Computed values

Calculations on a S-for-O substitution (S<sub>O</sub>) in Ba<sub>2</sub>TiSnO<sub>6</sub> (space group Fm-3m) (on 1 of 24 sublattice sites) with RS-DDH yield a computed widest band gap in the vicinity of the Fermi level of 3.910 eV and a computed energy gap between occupied and unoccupied states of 3.910 eV.
Calculations on Ge substituting for In in Cu2InGaO4 (space group Imm2) (1 in 4) with HSE06 (remark: doubtful: the k-mesh, or the interpolation on it, may be too coarse) yield a computed widest band gap in the vicinity of the Fermi level of 1.232 eV.
Calculations on Ta3N5 (space group Cmcm) with vdW-DF2 yield a computed widest band gap in the vicinity of the Fermi level of 1.368 eV and a computed energy gap between occupied and unoccupied states of 1.368 eV.
With SCAN+rVV10, we obtain for PNF<sub>2</sub> (space group Cmc2<sub>1</sub>) a computed widest band gap in the vicinity of the Fermi level of 6.174 eV and a computed energy gap between occupied and unoccupied states of 6.174 eV.
Calculations on a Sc-for-Sn substitution (Sc<sub>Sn</sub>) in CdGa<sub>2</sub>SnAs<sub>4</sub> (space group I-42m) (on 1 of 5 sublattice sites) with HSE06 yield a computed widest band gap in the vicinity of the Fermi level of 0.818 eV and a computed energy gap between occupied and unoccupied states of 0.000 eV.
With GW (G₀W₀@PBEsol), we obtain for La3CuSnS7 (space group P63) a computed widest band gap in the vicinity of the Fermi level of 2.961 eV and a computed energy gap between occupied and unoccupied states of 2.961 eV.
Calculations on SiO<sub>2</sub> (space group P6<sub>3</sub>22) with HSE06 yield a computed widest band gap in the vicinity of the Fermi level of 7.296 eV and a computed energy gap between occupied and unoccupied states of 7.296 eV. When SiO2 (amorphous, fused silica) is measured, the band gap is 8.9 eV.
With HSE06, we obtain for a neutral In-on-Al antisite (site 2 of 2) in ScInAl2N4 (space group Pmm2) (32-atom cell) a computed widest band gap in the vicinity of the Fermi level of 3.134 eV and a computed energy gap between occupied and unoccupied states of 3.134 eV.